crystal	system	functional	result
gaseous HfCl4(NMe3)⁺	doublet, in loosely held pieces, cation of: tetrachloro(trimethylamine)hafnium	ωB97X-D3(BJ)	Hf-Cl distance (min.) 2.294 angstrom; r(Hf-N) 4.161 angstrom
gaseous HfCl4(OH2)⁻	doublet, anion of: aquatetrachlorohafnium	ωB97X-D3(BJ)	center-to-ligand d<sub>min</sub>(Hf–Cl) 2.408 angstrom; largest Hf–Cl separation between centre and ligand 2.498 angstrom; r(Hf-O) 2.429 angstrom; minimum Cl-Hf-Cl angle 93 deg; largest Cl–Hf–Cl bond angle 153 deg; θ<sub>min</sub>(Cl–Hf–O) 73 deg
gaseous HfCl4(py)⁻	doublet, anion of: tetrachloro(pyridine)hafnium	ωB97X-D3(BJ)	center-to-ligand d<sub>min</sub>(Hf–Cl) 2.398 angstrom; largest Hf–Cl separation between centre and ligand 2.438 angstrom; r(Hf-N) 2.104 angstrom; minimum Cl-Hf-Cl angle 89 deg; largest Cl–Hf–Cl bond angle 180 deg; θ<sub>min</sub>(Cl–Hf–N) 90 deg
gaseous HfCl2(NH3)⁻	doublet, anion of: amminedichlorohafnium	ωB97X-D3(BJ)	center-to-ligand d<sub>min</sub>(Hf–Cl) 2.396 angstrom; largest Hf–Cl separation between centre and ligand 2.485 angstrom; r(Hf-N) 2.553 angstrom; ∠Cl–Hf–Cl 134 deg; θ<sub>min</sub>(Cl–Hf–N) 74 deg; largest angle subtended at Hf by Cl and N 152 deg
gaseous HfCl3(OMe)⁻	doublet, anion of: trichloro(methoxo)hafnium	ωB97X-D3(BJ)	center-to-ligand d<sub>min</sub>(Hf–Cl) 2.437 angstrom; largest Hf–Cl separation between centre and ligand 2.448 angstrom; r(Hf-O) 1.949 angstrom; minimum Cl-Hf-Cl angle 93 deg; largest Cl–Hf–Cl bond angle 150 deg; θ<sub>min</sub>(Cl–Hf–O) 91 deg
gaseous HfCl3(OSiH3)⁻	doublet, anion of: trichloro(siloxo)hafnium	ωB97X-D3(BJ)	center-to-ligand d<sub>min</sub>(Hf–Cl) 2.433 angstrom; largest Hf–Cl separation between centre and ligand 2.439 angstrom; r(Hf-O) 1.984 angstrom; minimum Cl-Hf-Cl angle 95 deg; largest Cl–Hf–Cl bond angle 147 deg; θ<sub>min</sub>(Cl–Hf–O) 93 deg